Simulation summary

Compound	Symmetry	Case	Method	Result
CdZn3O4	R3m	on the lattice of MgZn3O4	r2SCAN	avg. NN distance rNN 1.935 Å; average Cd-site bond length (4 nearest neighbors) 2.108 Å
AlCo3Ge2	P6/mmm	at the lattice parameters of SnCo3Ge2	r2SCAN	avg. NN distance rNN 2.426 Å; average Al-site bond length (6 nearest neighbors) 2.561 Å
ordered Sn0.1Ge0.3Si0.6	Imm2	+3% biaxial strain in (100), no Poisson relaxation	r2SCAN	avg. NN distance rNN 2.453 Å; minimum first-shell coordination distance d_min of Ge 2.439 Å; maximum distance from Ge to its first-shell neighbors 2.639 Å
ordered Mg0.25Cd0.5Zn0.25O	R3m	strained +3.6% in shear between [0001] and [11-20]	HSE06	avg. NN distance rNN 2.041 Å; minimum first-shell coordination distance d_min of O 1.946 Å; maximum distance from O to its first-shell neighbors 2.196 Å
FeRhPt4	Amm2	on the lattice of FeRhNi4	PBEsol	avg. NN distance rNN 2.477 Å; average Pt-site bond length (12 nearest neighbors) 2.513 Å
Sc2GeSe	R-3m	strained +3.38% in shear between [0001] and [1-100]	r2SCAN	avg. NN distance rNN 2.693 Å; minimum first-shell coordination distance d_min of Ge 2.674 Å; maximum distance from Ge to its first-shell neighbors 2.717 Å
KAgZnSeS	P-1	at the lattice parameters of KAgCdSeS	r2SCAN	avg. NN distance rNN 2.585 Å; average Zn-site bond length (4 nearest neighbors) 2.503 Å
CaAgSCl	R-3m	at the lattice parameters of CaAgSeCl	HSE06+D3	avg. NN distance rNN 2.723 Å; average S-site bond length (7 nearest neighbors) 2.769 Å
Sc3RuAg2	P4/mmm	+2% uniaxial strain along [001], other dimensions held	r2SCAN	avg. NN distance rNN 2.878 Å; minimum first-shell coordination distance d_min of Ag 2.974 Å; maximum distance from Ag to its first-shell neighbors 3.713 Å
Au3AgZn2	P4/mmm	at the lattice parameters of Au3AgCu2	r2SCAN	avg. NN distance rNN 2.724 Å; average Zn-site bond length (12 nearest neighbors) 2.756 Å
SrAg2PbS4	I222	at the lattice parameters of SrAg2GeS4	PBEsol	avg. NN distance rNN 2.536 Å; average Pb-site bond length (4 nearest neighbors) 2.856 Å
IrSnTe4	C2/m	+4.5% uniaxial strain along [001], other dimensions held	r2SCAN	avg. NN distance rNN 2.748 Å; minimum first-shell coordination distance d_min of Sn 3.004 Å; maximum distance from Sn to its first-shell neighbors 3.032 Å